Simulation summary

compound	space group	functional	result
BBr3Rb	#58	r²SCAN+rVV10	abs(C_Q) for B 2.31 MHz; highest pure quadrupole resonance frequency of boron 1.16 MHz
InPt12Sb3	#42	r2SCAN meta-GGA	density of states at the Fermi level 0.36 per eV per atom
Ca4HfN8Nb3	#166	r2SCAN meta-GGA	interband ε_2 at 3 eV 7.6; interband ε_2 at 5 eV 3.8
Ge7Si9	#1	r²SCAN shifted to the HSE06 gap	RI at 589 nm (vibration direction 4° from a) 4.09; refractive index along the b axis at 589 nm 4.09; refractive index n for 589 nm light polarised almost normal to the a–b plane 4.12
NaGeTeO5	C2/c	r2SCAN meta-GGA	solar absorptance at zero transmittance 78 %; daylight transmittance of a 10 nm film 97 %; bandwidth of hyperbolic dispersion 1.13 eV; average interband ε₂ between 800 and 2500 nm 3.3
B2DyOs	#62	r2SCAN meta-GGA	bare conduction-electron plasma energy E_p 2.00 eV; minimum principal-axis bare plasma energy ħω_p,min 1.74 eV; lowest plasmon energy 19.97 eV; solar absorptance at zero transmittance 51 %; daylight transmittance of a 10 nm film 24 %; bandwidth of hyperbolic dispersion 0.00 eV
CaLa3Ni14	#160	r2SCAN meta-GGA	site-resolved magnetic moment (Ca) -0.04 μB
Mn4SnTi5	#123	r2SCAN meta-GGA	3d-projected electron count per Ti site in the occupied bands 3.0; centre of gravity of the occupied Ti 3d states with respect to the Fermi energy -1.67 eV; 3d-projected electron count per Mn site in the occupied bands 5.8; centre of gravity of the occupied Mn 3d states with respect to the Fermi energy -2.17 eV; 5s-projected electron count per Sn site in the occupied bands 1.4; centre of gravity of the occupied Sn 5s states with respect to the Fermi energy -8.41 eV
AuBa2In2	#12	r2SCAN meta-GGA	average volume per atom 34.2 Å³ per atom
F4PdTl2	#12	r2SCAN meta-GGA	2p-projected electron count per F site in the occupied bands 5.6; occupied F 2p band center relative to the valence band maximum -4.04 eV
B4Mn2Mo3Ti	#38	r2SCAN meta-GGA	3d-projected electron count per Ti site in the occupied bands 2.9; centre of gravity of the occupied Ti 3d states with respect to the Fermi energy -2.40 eV; 4d-projected electron count per Mo site in the occupied bands 5.2; centre of gravity of the occupied Mo 4d states with respect to the Fermi energy -3.30 eV; 3d-projected electron count per Mn site in the occupied bands 5.7; centre of gravity of the occupied Mn 3d states with respect to the Fermi energy -2.46 eV
Ac3Os2O10	C2/m	r2SCAN meta-GGA	N(E_F) with SOC 0.29 per eV per atom
Co3NiSb12	#148	r2SCAN meta-GGA	3d-projected electron count per Co site in the occupied bands 8.0; centre of gravity of the occupied Co 3d states with respect to the Fermi energy -2.20 eV; 3d-projected electron count per Ni site in the occupied bands 8.9; centre of gravity of the occupied Ni 3d states with respect to the Fermi energy -2.88 eV; 5s-projected electron count per Sb site in the occupied bands 1.7; centre of gravity of the occupied Sb 5s states with respect to the Fermi energy -9.78 eV
Ca3Cu8Ga	#160	r2SCAN meta-GGA	average partial charge on calcium by Bader partitioning 1.29 e; average partial charge on copper by Bader partitioning -0.45 e; average partial charge on gallium by Bader partitioning -0.26 e
Cl8Na2Pb3	#12	r²SCAN+rVV10	main component V_zz of the EFG tensor at Na 0.48 ×10²¹ V/m²; (V_xx − V_yy)/V_zz at the Na site 0.61; abs(C_Q) for Na 1.21 MHz; highest pure quadrupole resonance frequency of sodium 0.641 MHz
BiGa2O8Ru	#65	r2SCAN meta-GGA	magnetization M 0.00 μB/atom
BaSr6Ca	C2/m	r2SCAN meta-GGA	stiffness matrix element C44 2.8 GPa; stiffness matrix element C55 7.8 GPa; stiffness matrix element C66 10.7 GPa; stiffness matrix element C15 2.6 GPa; stiffness matrix element C25 -2.0 GPa; stiffness matrix element C35 -1.4 GPa
C10H4ClNO2S2	#62	HSE06 hybrid DFT	calculated minimum vertical gap between the valence and conduction bands 1.94 eV; calculated fundamental gap including spin–orbit effects 1.68 eV
CaIrZn2	#63	r2SCAN meta-GGA	average volume per atom 18.9 Å³ per atom
C12H26Cl2N2O2	P-1	r²SCAN+rVV10	compression modulus 16 GPa
Ag4CaMg2Sr	#166	r2SCAN meta-GGA	abs(C_Q) for Ca 1.57 MHz; highest pure quadrupole resonance frequency of calcium 0.337 MHz; main component V_zz of the EFG tensor at Mg 2.14 ×10²¹ V/m²; (V_xx − V_yy)/V_zz at the Mg site 0.00; abs(C_Q) for Mg 10.3 MHz; highest pure quadrupole resonance frequency of magnesium 3.09 MHz
MgAu6Zn2	P-3m1	r2SCAN meta-GGA	bare conduction-electron plasma energy E_p 8.02 eV; minimum principal-axis bare plasma energy ħω_p,min 7.54 eV; plasmonic figure of merit −ε′/ε″ at 633 nm 2.6; solar absorptance at zero transmittance 17 %; daylight transmittance of a 10 nm film 40 %; bandwidth of hyperbolic dispersion 0.00 eV
CaPdY2	#63	r2SCAN meta-GGA	E_f -0.40 eV/atom
AsBrHgS2	#11	r²SCAN + SOC	energy separation of the spin-split valence bands 0.00 meV; coefficient α of the SOC-induced valence-band spin splitting 0.00 eV Å; spin-splitting energy ΔE (CB) 0.00 meV; CB spin-splitting coefficient α 0.00 eV Å